crystal  symmetry  system  measured  functional  result
BaCa2MgCd5AsP5  P3m1  -  -  r²SCAN  energy separation to the next conduction band at the CBM 0.13 eV; smallest energy separation to the next band among states near the valence band maximum 0.00 eV; m_h* along the lightest direction 0.41 mₑ; largest principal effective mass of holes 2.85 mₑ; absolute VBM offset between spin channels 0.00 eV; splitting between the top two valence bands at the VBM 0.00 eV
Lu3NiC4  Immm  -  -  r²SCAN  crystal density 10.50 g cm⁻³; decomposition energy ΔE_d (compound minus competing phases) 93 meV atom⁻¹; cohesive energy 6.39 eV/atom; DOS at the Fermi level 0.23 per eV per atom
SrF2  P63/mmc  -  -  HSE06+D3  magnetic moment per atom 0.00 μB/atom
SrTaN2  R-3m  -  -  PBEsol  incompressibility 199 GPa
BiTiTaO6  Pna21  -  -  HSEsol  computed band gap E_g 3.81 eV
cubic Na2MoO4  -  -  optical gap = 4.57 eV (absorption edge from [F(R)hv]^2 plot, UV-Vis diffuse reflectance)  DD-r2SCANH with spin-orbit coupling  computed band gap E_g 8.01 eV
orthorhombic-I ZrO2  -  -  ZrO2 (phase not stated): band gap = 5.8 eV (indirect)  HSE06  computed band gap E_g 5.17 eV
Mo10Si5P  I422  -  -  r²SCAN  crystal density 8.31 g cm⁻³; decomposition energy ΔE_d (compound minus competing phases) 44 meV atom⁻¹; cohesive energy 5.57 eV/atom; DOS at the Fermi level 0.64 per eV per atom
Ta3W2B12  Immm  -  -  r2SCAN, harmonic  highest frequency in the r²SCAN phonon dispersion 940 cm⁻¹; lowest wavenumber of the cell-doubling phonons calculated with r2SCAN (negative if imaginary) 100 cm⁻¹; ratio of the upper to the lower edge of the first phononic band gap (r2SCAN, 1 if gapless) 2.05
Si6O9N2  R-3c  -  -  r2SCAN+rVV10  G 59 GPa; tensile modulus 136 GPa
ZnTiN2  P-4m2  -  -  r²SCAN  ΔH_f -1.04 eV/atom
ZnAl2SnN4  P-42m  temperature: 300, grain: 20  -  HSE06  lattice thermal conductivity along the c axis at 300 K (BTE, HSE06) 63.70 W/m-K
Na3CaCrRe3B8P16  R3m  -  -  HSE06  computed band gap E_g 1.18 eV
Cu2InAlSeS3  P1  -  -  BSE on r2SCAN  S K-edge linear dichroism 0.35 Mb; BSE core-exciton binding energy of the first S K-edge peak 0.1 eV
Sc3As2Te  P-3m1  (01-12) surface  -  PBEsol  work function 3.67 eV
(101)-oriented RhSn surface  Pnma  -  -  r²SCAN  work function 4.51 eV